DFT results

1. OH-terminated α-cristobalite SiO2(101) bearing 4.9 single Si–OH groups per square nanometer, C atom (in C6H19HfN4; bonded to 2 H, N and C; one of 2 alike) of the adsorbed product of the step O-Hf(NEtMe)3* + N2H4 → O-Hf(NEtMe)2(NHNH2)* + HNEtMe (earlier: Hf(NEtMe)4 binds at O-H and loses NEtMe as HNEtMe), 0.61 nm⁻² coverage: r2SCAN+rVV10 (remark: the product may have lower forms) length of the shortest carbon–hydrogen bond 1.09 Å, longest C–H bond length 1.10 Å, r(C-N) 1.46 Å, interatomic distance between bonded C atoms 1.53 Å, height h above the top non-H atom of the adsorbate-free slab 2.1 Å
2. hydroxylated α-Al2O3(0001) surface with 15.3 bridging OH groups per nm², C atom (in C4H10Ga; bonded to 2 H, C and Ga; one of 2 alike) of the adsorbed product of the step O-H* + GaEt3 → O-GaEt2* + C2H6, 0.73 nm⁻² coverage: r2SCAN+rVV10 (remark: the product may have lower forms) length of the shortest carbon–hydrogen bond 1.09 Å, longest C–H bond length 1.10 Å, interatomic distance between bonded C atoms 1.53 Å, r(C-Ga) 1.99 Å, height h above the top non-H atom of the adsorbate-free slab 2.7 Å
3. (2×2)-O/Ru(0001) (0.25 ML, hcp hollow), C atom (in C6H18HfN3; bonded to 3 H and N; one of 6 alike) of the adsorbed product of the step Hf(NMe2)4 → Hf(NMe2)3* + NMe2*, 0.99 nm⁻² coverage: r2SCAN+rVV10 (remark: the product may have lower forms) length of the shortest carbon–hydrogen bond 1.09 Å, longest C–H bond length 1.11 Å, r(C-N) 1.44 Å, height h above the top non-H atom of the adsorbate-free slab 2.3 Å
4. Mo(110), with half a layer of O in threefold hollows (2×1), C atom (in C2H6N; bonded to 3 H and N; one of 2 alike) of the adsorbed product of the step SiMe3(NMe2) → SiMe3* + NMe2*, coverage 0.89 per nm²: r2SCAN+rVV10 (remark: the product may have lower forms) length of the shortest carbon–hydrogen bond 1.09 Å, longest C–H bond length 1.10 Å, r(C-N) 1.47 Å, height h above the top non-H atom of the adsorbate-free slab 1.7 Å
5. bare monoclinic HfO2(-111), C atom (bonded to 3 H and N; C-N 1.48 Å) of intact adsorbed SiMe3(NMe2), coverage 0.76 per nm²: r2SCAN+rVV10 length of the shortest carbon–hydrogen bond 1.09 Å, longest C–H bond length 1.10 Å, height h above the top non-H atom of the adsorbate-free slab 1.9 Å